Formula; System; Theory; Remark; Ga 2p ΔBE (initial state, defective minus perfect crystal, 10-atom average at 3.2 Å from the defect center) [eV]
GaN; rhodium on the gallium site, charge +2; r²SCAN; such values missed their lab check, which had only other elements; 0.90